| crystal | case | theory | remark | change in ideal tensile strength (ITS) with respect to the undoped grain boundary [%] |
|---|---|---|---|---|
| interstitial P at the Σ9 (114)[1-10] symmetric tilt grain boundary in bcc W | one P atom per 0.21 nm² of boundary, pulled along its normal at 0 K with the lateral lattice held, 34-site bicrystal 4.5 Å across at its narrowest with boundaries 13 Å apart | RPBE | not checked against measurements | -17.3 |
| interstitial H at the Σ5 (310)[001] symmetric tilt grain boundary in bcc Mo | one H atom per 0.31 nm² of GB area, tension normal to the GB at 0 K, lateral lattice parameters fixed, 52-site bicrystal, minimum width 5.2 Å, GB spacing 13 Å | r2SCAN | not checked against measurements | -12.1 |
| Zr substituting for Al at the Σ9 (221)[1-10] symmetric tilt grain boundary in CsCl-type NiAl | one Zr atom per 0.25 nm² of GB area, tension normal to the GB at 0 K, lateral lattice parameters fixed, 56-site bicrystal, minimum width 4.0 Å, GB spacing 14 Å | RPBE | not checked against measurements; a lower structure of the boundary may exist; too small to tell from the scatter between runs | 1.1 |
| Cd substituting for Al at the Σ5 (210)[001] symmetric tilt grain boundary in fcc Al | one Cd atom per 0.18 nm² of boundary, pulled along its normal at 0 K with the lateral lattice held, 32-site bicrystal 4.0 Å across at its narrowest with boundaries 15 Å apart | RPBE | not checked against measurements | -35.8 |